DFT results

clean Cu(111), (1-ethyl-1,4-cyclohexadiene)(ethylbenzene)ruthenium adsorbed, 10 Pa gas pressure, 1.48 nm² cell by transition-state theory on optB88-vdW//r²SCAN+rVV10 (remark: not checked against measurements) → log10(equilibrium coverage) of the molecularly adsorbed species at 250 °C, as a fraction of sites and with reactions neglected -3.4
OH-terminated amorphous HfO2 (6.7 OH nm⁻²), (cyclopentadienyl)tris(dimethylamido)hafnium adsorbed on a full inhibitor layer of 1,2,4-triazole (bound by triazole + OH* → C2H2N3* + H2O; 4.2 per nm²), 10 Pa gas pressure, 1.19 nm² cell by transition-state theory on rev-vdW-DF2//r²SCAN+rVV10 (remark: not checked against measurements; one patch of a glass that a learned potential made; with estimated vibrations) → log10(equilibrium coverage) of the molecularly adsorbed species at 250 °C, as a fraction of sites and with reactions neglected -13.0
clean W(110), tetrakis(dimethylamido)hafnium adsorbed on a full inhibitor layer of acetone (bound by acetone → C3H5O* + ½ H2; 4.7 per nm²), less one molecule per cell,, 10 Pa gas pressure, 1.48 nm² cell by transition-state theory on optB88-vdW//r²SCAN+rVV10 (remark: not checked against measurements; with estimated vibrations) → log10(equilibrium coverage) of the molecularly adsorbed species at 250 °C, as a fraction of sites and with reactions neglected -5.5
clean Ru(0001), tricarbonyl(trimethylenemethane)ruthenium adsorbed on a full inhibitor layer of FC6H4NH2 (bound by FC6H4NH2 → C6H5NF* + ½ H2; 2.5 per nm²), 10 Pa gas pressure, 1.57 nm² cell by transition-state theory on rev-vdW-DF2//r²SCAN+rVV10 (remark: not checked against measurements; with estimated vibrations) → log10(equilibrium coverage) of the molecularly adsorbed species at 250 °C, as a fraction of sites and with reactions neglected -9.1
OH-terminated amorphous SiO2 (4.1 OH nm⁻²), HfCl4 adsorbed on a full inhibitor layer of (dimethylamino)dimethyl(3,3,3-trifluoropropyl)silane (bound by SiMe2(C2H4CF3)(NMe2) + H* → SiC5H10F3* + C2H7N; 2.1 per nm²), 10 Pa gas pressure, 1.45 nm² cell by transition-state theory on ωB97M-V//r²SCAN+rVV10 (remark: not checked against measurements; one patch of a glass that a learned potential made; the slab has a lower form; with estimated vibrations) → log10(equilibrium coverage) of the molecularly adsorbed species at 250 °C, as a fraction of sites and with reactions neglected -5.3
clean (100) surface of TiN, trihydrido(trimethylamine)aluminium adsorbed on a full inhibitor layer of butanethiol (bound by BuSH → C4H9S* + ½ H2; 5.6 per nm²), 10 Pa gas pressure, 1.78 nm² cell by transition-state theory on r²SCAN+rVV10 (remark: not checked against measurements; the reference layer relaxed to a lower form; with estimated vibrations) → log10(equilibrium coverage) of the molecularly adsorbed species at 250 °C, as a fraction of sites and with reactions neglected -10.4
β-Si3N4(0001) with 6.0 OH and 6.0 NH per nm², carrying the product of O-H* + Mo(PhEt)2 → O-Mo(PhEt)(PhEt·H)*, H2 adsorbed, 10 Pa gas pressure, 1.50 nm² cell by transition-state theory on HSE06-D3(BJ)//r²SCAN+rVV10 (remark: not checked against measurements; the reference surface relaxed to a lower form; the slab has a lower form) → log10(equilibrium coverage) of the molecularly adsorbed species at 250 °C, as a fraction of sites and with reactions neglected -7.5
OH-terminated amorphous Al2O3 (7.2 OH nm⁻²), MoO2Cl2 adsorbed on a full inhibitor layer of (dimethylamino)dimethyl(octyl)silane (bound by SiMe2(nOct)(NMe2) + H* → SiC10H23* + C2H7N; 2.7 per nm²), less one molecule per cell,, 10 Pa gas pressure, 1.11 nm² cell by transition-state theory on r²SCAN+rVV10 (remark: not checked against measurements; it binds more strongly between the inhibitors; one patch of a glass that a learned potential made; rates may be too high at low temperature; the slab has a lower form; with estimated vibrations) → log10(equilibrium coverage) of the molecularly adsorbed species at 400 °C, as a fraction of sites and with reactions neglected -9.5